Simulation summary

Crystal; Symmetry; Method; Remark; Net moment [μB/atom]
CaTaSiO5; No. 15; r2SCAN meta-GGA; -; 0.00
indium selenide bromide; No. 160; DFT (PBE); -; 0.00
TiSe2S; No. 11; r2SCAN+rVV10; -; 0.00
K2PtBi2; P4/mbm; r2SCAN+rVV10; -; 0.00
ScHf2B6; No. 194; r2SCAN meta-GGA; -; 0.00
monoclinic potassium chromium trifluoride; -; r2SCAN+U; -; 0.00
BiMnTaO6; P-31c; r2SCAN+U; -; 0.00
MgTcO3; No. 148; r2SCAN meta-GGA; -; 0.00
ZrNi4Cd; P63mc; r2SCAN meta-GGA; -; 0.00
NaAl2H7; No. 74; r2SCAN meta-GGA; -; 0.00
Ta5Ir4Pd; No. 123; r2SCAN meta-GGA; -; 0.00
VP2O7; No. 43; r2SCAN+rVV10; -; 0.00
LiNiH2; No. 166; r2SCAN meta-GGA; -; 0.00
TlZnCl3; Cmcm; r2SCAN meta-GGA; -; 0.00
Li2EuN2; No. 164; r2SCAN meta-GGA; -; 1.00
NpIr2Ge2; No. 12; r2SCAN meta-GGA; -; 0.00
C14 ZrMn2; P63/mmc; DFT (PBE); -; 0.42
CoCrVO7; No. 1; r2SCAN+U; -; 0.00
HS2O4Cl3; No. 1; r2SCAN+D4; -; 0.00
PtGeI6; No. 148; rev-vdW-DF2; -; 0.00
LiTbMg4; No. 216; r2SCAN meta-GGA; 4f moments left out; 0.00
NaLiMnO3; No. 12; r2SCAN+U; the magnetic order is undecided; 0.50
Zr4CdAl2; No. 65; r2SCAN meta-GGA; -; 0.00
Sm2SnS5; No. 55; DFT (PBE); 4f moments left out; 0.00
ZnAs2; I4122; r2SCAN+rVV10; -; 0.00
ScFe2B2; No. 139; DFT (PBE); -; 0.60
Ba2ThS6; P42/nmc; r2SCAN+rVV10; -; 0.00
CuCrO(PO4); C2/c; r2SCAN meta-GGA; -; 0.25
CoTeCl; No. 156; r2SCAN+rVV10; -; 0.00
Rb2K4Te3; I4/mmm; r2SCAN meta-GGA; -; 0.00
CsLiSi2; I-42d; r2SCAN meta-GGA; -; 0.00
RuReO4; No. 7; DFT (PBEsol); -; 0.00